{"formula": "(100) surface of LiF", "case": "reaction Li* + F* + HCOOH(g) → Li(HCOO)* + HF(g) at a top Li atom (originally bonded to 5 F), A = 1.18 nm² per surface cell", "xc": "RPBE//r2SCAN+rVV10", "remark": "not checked against measurements", "energy of reaction for ligand uptake [eV]": 0.85}